A sheet of CdAt2 (R-3m) (3 layers) was studied in r2SCAN+D3(BJ), where its hole effective mass (harmonic mean over directions) equals 0.591 m₀.

trigonal Sn$_2$BaTe$_3$ (P-3m1) was studied in r²SCAN, where its hole effective mass (harmonic mean over directions) equals 0.166 m₀.

Within r2SCAN+D3(BJ)-ATM, RbNa2SbO4 (I-42m) (remark: doubtful) is found to have a hole effective mass (harmonic mean over directions) of 3.360 m₀.

tetragonal Cs$_2$SbOF$_5$ (I4mm) was studied in r2SCAN+D3(BJ) (remark: doubtful), where its hole effective mass (harmonic mean over directions) equals 3.157 m₀.

orthorhombic Al$_2$GaIn$_5$As$_8$ (Amm2) was studied in HSE06, where its hole effective mass (harmonic mean over directions) equals 0.132 m₀ and its formation energy referenced to the I-42m phases of In$_3$AlAs$_4$ and Ga$_3$AlAs$_4$ equals 10.86 meV/atom.

Within TASK, a 2D sheet of monoclinic GaYI$_4$ (C2/m) (number of layers: 1) is found to have a hole effective mass (harmonic mean over directions) of 0.665 m₀.

tetragonal Ga$_2$GeTe (I-42d) was studied in PBEsol (remark: doubtful: the gap is so narrow that the bands may be inverted), where its hole effective mass (harmonic mean over directions) equals 0.045 m₀.

monoclinic BiMnCuSe$_3$ (P2$_1$/m) was studied in r²SCAN (remark: not the ground state; doubtful: the gap is so narrow that the bands may be inverted), where its hole effective mass (harmonic mean over directions) equals 0.788 m₀.

Y2CuS2Te2O14 (P-1) was studied in r²SCAN (remark: doubtful), where its hole effective mass (harmonic mean over directions) equals 7.717 m₀.

tetragonal LiFrPo (P4/nmm) was studied in r2SCAN+SOC, where its hole effective mass (harmonic mean over directions) equals 0.473 m₀.

monoclinic Sn$_5$S$_6$Se$_4$ (C2/m) was studied in r2SCAN+D3(BJ) (remark: doubtful), where its hole effective mass (harmonic mean over directions) equals 0.722 m₀.

monoclinic Al$_2$GaAsSb$_2$ (Cm) was studied in N12, where its hole effective mass (harmonic mean over directions) equals 0.151 m₀, its G$_{VRH}$ equals 35.16 GPa, its Young's modulus (Voigt–Reuss–Hill average) equals 88.03 GPa, its VRH Poisson's ratio equals 0.252 and its empirical-model Hv equals 5.309 GPa.

Ga2SeS (P2/m) was studied in r2SCAN+D4, where its hole effective mass (harmonic mean over directions) equals 0.385 m₀.

Within GAM, InGaAl4Sb2As4 (Cm) (remark: doubtful: the gap is so narrow that the bands may be inverted) is found to have a hole effective mass (harmonic mean over directions) of 0.075 m₀.

Within r²SCAN, Ba$_{2}$ThAg$_{2}$Se$_{5}$ (C2/m) is found to have a hole effective mass (harmonic mean over directions) of 0.578 m₀.

KTiO6I (P312) was studied in r²SCAN (remark: doubtful), where its hole effective mass (harmonic mean over directions) equals 4.952 m₀.